DFT results

PET-OMat-S (machine-learned potential) gives Ba3La6Co2Cu (P-31m) (remark: doubtful: the cell and its end members may not have kept one structure) a BaLa$_{2}$Co–BaLa$_{2}$Cu mixing energy (P$\bar{3}$m1 endmembers as reference) of -22.06 meV/atom.